Simulation summary

We ran RPBE//r2SCAN+rVV10 on the etch step *AgCl + *Cl → AgCl2(g) (the Ag is an adatom, and takes Cl from the terrace) on Ag(111) whose terrace holds 3.5 Cl atoms per nm² (1.15 nm² surface cell) (remark: not checked against measurements) and found that its ΔE$_r$ to the lowest-energy adsorbed product found is -0.34 eV. When the etch step *AlF + *F → AlF2(g) (the Al is an adatom, and takes F from the terrace) on RuAl(110) with 1.0 F per square nanometre adsorbed on its terrace (1.00 nm² surface cell) is calculated with RPBE//r2SCAN+rVV10 (remark: not checked against measurements; its electronic state is in doubt; r2SCAN+rVV10's magnetism here may be an artefact; the open-shell product is less sure), the reaction energy to the separated products is 2.06 eV and the E$_{des}$(product) is 2.59 eV. We ran RPBE//rev-vdW-DF2 on the surface reaction C5H5* + O* → cyclo[CCHCHCHCH]* + OH* over Ru(10$\bar{1}$1) (remark: not checked against measurements) and found that its reaction energy with each species adsorbed separately is 0.64 eV. We ran r2SCAN+rVV10 on the etch step (*O)2(*S)SiF + CH3F(g) → (*O)(*S)SiF2 + *OCH3 (CH3F breaking the Si-O back bond; S in place of one of the site's O neighbours) on hydroxylated α-cristobalite SiO$_2$(101) with 4.9 single silanols per nm² (1.63 nm² surface cell) (remark: not checked against measurements) and found that its reaction energy from the separated reactants to the product is 0.31 eV. We ran RPBE//rev-vdW-DF2 on the dissociation of Ta(CH$_3$)$_3$Cl$_2$* into Ta(CH$_3$)$_3$Cl* and Cl* on N-terminated ε-TaN(10$\bar{1}$1) (remark: this method puts whole depositions too far uphill) and found that its reaction energy with each species adsorbed separately is -1.46 eV. When the reaction BuSH → C4H9S* + H* (BuSH = butanethiol) on clean molybdenum (110) surface (1.12 nm² supercell) is calculated with rev-vdW-DF2//r2SCAN+rVV10 (remark: not checked against measurements), the reaction energy from the separated reactants to the adsorbed products is -3.44 eV. We ran PBE0-D3(BJ) on r2SCAN+rVV10 geometries on the reaction Si-O + NH3 → Si-NH2 + H-O of one molecule with one Si-O bond in organosilicate glass (SiCOH) with CH2 as a quarter of its bridges (modelled as Si32C16O48H32) (at one 1.64 Å bond picked as typical, with the attacked Si bonded to 2 O and 2 C, and the leaving O to 2 Si at an angle of 131° to the bond) (remark: the same calculation in r2SCAN+rVV10 missed its lab check on reaction energies; the glass is a bond-switching model; other bonds change too) and found that its energy of the product minus that of the free molecule plus the empty glass is 1.44 eV. When amidinate ligand loss from Al(N(CH$_3$)$_2$)(Me-amd)* to give Al(N(CH$_3$)$_2$)* and Me-amd* on Al/Ir-terminated IrAl(110) (Me-amd: N,N'-dimethylacetamidinate) is calculated with RPBE//rev-vdW-DF2 (remark: this method puts whole depositions too far uphill), the reaction energy with each species adsorbed separately is 0.41 eV. We ran optB88-vdW//rev-vdW-DF2 on the reaction Mo((CH3)3CNH)((CH3)3CN)(NH3)* → Mo((CH3)3CNH)((CH3)3CN)(NH2)* + H* on Mo/N-terminated β-Mo2N(001) (remark: this method puts whole depositions too far uphill; the program warned about an electronic state) and found that its reaction energy with each species adsorbed separately is -0.59 eV. When the reaction GeH4 → GeH3* + H* (with the H going to the surface's O) on amorphous Al2O3 with 7.2 OH per nm² (1.11 nm² cell) is calculated with rev-vdW-DF2//r2SCAN+rVV10 (remark: not checked against measurements; one patch of a glass that a learned potential made; the slab has a lower form), the ΔE, separated reactants → adsorbed products, annealed surface is 0.17 eV. We ran optB88-vdW//r2SCAN+rVV10 on the reaction O-H* + SiH3Me → O-SiH2Me* + H2 (SiH3Me = methylsilane) on a-HfO$_2$ (6.7 OH/nm²) (1.19 nm² supercell) (remark: not checked against measurements; one patch of a glass that a learned potential made; other bonds change too) and found that its reaction energy from the separated reactants to the adsorbed products is -0.85 eV, its reaction energy from the separated reactants to the separated products is -0.76 eV and its energy of desorption of the volatile product is 0.09 eV. When OSiO* dissociation to SiO* + O* on Ni-terminated δ-Ni$_2$Si(100) (cell axes ordered b < a < c) is calculated with optB88-vdW//rev-vdW-DF2 (remark: not checked against measurements), the reaction energy with each species adsorbed separately is 0.43 eV. When the reaction CF3COOH → O2CCF3* + H* on clean copper (111) surface (0.88 nm² supercell) is calculated with r2SCAN+rVV10 (remark: not checked against measurements), the reaction energy from the separated reactants to the adsorbed products is -1.28 eV. When the etch step *IrCl2 + *Cl → IrCl3(g) (the Ir is an adatom, and takes Cl from the terrace) on Ir(111) whose terrace holds 5.9 Cl atoms per nm² (1.02 nm² surface cell) is calculated with RPBE//r2SCAN+rVV10 (remark: not checked against measurements), the energy of reaction to the adsorbed products, desorption energy not included is -0.37 eV and the ΔE$_r$ to the lowest-energy adsorbed product found is -0.41 eV. When the reaction CH3S* → CH3* + S* at a full inhibitor layer of methanethiol (bound by MeSH → CH3S* + ½ H2; 6.2 per nm²) on clean TiN(100) (1.78 nm² supercell) is calculated with rev-vdW-DF2//r2SCAN+rVV10 (remark: r2SCAN+rVV10 missed its lab check on layers' densities and losses; the products may lie far above their lowest places), the reaction energy to the adsorbed products is 1.14 eV. When the reaction H* + H* → H2(g) (recombinative desorption) at two bonded surface atoms (Ga-H and N-H) on otherwise clean (10$\bar{1}$0)-oriented GaN surface (1.32 nm² surface cell) is calculated with HSE06-D3(BJ)//r2SCAN+rVV10 (remark: not checked against measurements), the reaction energy to the separated products is 2.02 eV, the E$_{rxn}$, adsorbed final state, no desorption is 1.84 eV and the energy required to desorb the gaseous product is 0.19 eV. We ran rev-vdW-DF2 on the SiI_ads → I_ads + Si_ads step on the Si-terminated CoSi$_2$(111) surface (remark: not checked against measurements) and found that its reaction energy with each species adsorbed separately is -0.13 eV. When the reaction TaH3Cp2* → TaH2Cp2* + H* on Si-terminated TaSi2(10-12) is calculated with RPBE//rev-vdW-DF2 (remark: this method puts whole depositions too far uphill), the reaction energy with each species adsorbed separately is -0.78 eV. We ran optB88-vdW//rev-vdW-DF2 on the reaction H2* + Br* → HBr* + H* on Si-terminated hexagonal MoSi2(10-11) (remark: not checked against measurements; the surface itself rearranges) and found that its reaction energy with each species adsorbed separately is 0.81 eV. When the etch step F(g) → F (on its neighbour Si), with the surface's Si-Si parted (the first reaction of F• near the Ge-Si back bond of (*Si)2GeF2; once the site has reacted with 1 F2; Ge in place of the reacting Si atom) on Si(100)-(2×1):F with one F on each dimer atom (1.18 nm² surface cell) is calculated with r2SCAN+rVV10 (remark: not checked against measurements), the reaction energy from the separated reactants to the product is -3.23 eV. When CCO* dissociation into CO* and C* on Rh(211) is calculated with rev-vdW-DF2 (remark: not checked against measurements), the reaction energy with each species adsorbed separately is -0.96 eV. When SiClI$_2$(ads) → SiClI(ads) + I(ads) on CoSi(100) with mixed Co/Si termination is calculated with optB88-vdW//rev-vdW-DF2 (remark: not checked against measurements), the reaction energy with each species adsorbed separately is 0.03 eV. When IrI$_2$* -> IrI* + I* on IrSi(011) with Si termination, in the b < a < c setting is calculated with optB88-vdW//rev-vdW-DF2 (remark: this method puts whole depositions too far uphill), the reaction energy with each species adsorbed separately is 0.07 eV. When the reaction MoF6 → MoF5* + F* on a-TiO$_2$ (4.1 OH/nm²) (1.46 nm² supercell) is calculated with rev-vdW-DF2//r2SCAN+rVV10 (remark: not checked against measurements; one patch of a glass that a learned potential made), the ΔE, separated reactants → adsorbed products, annealed surface is -1.00 eV.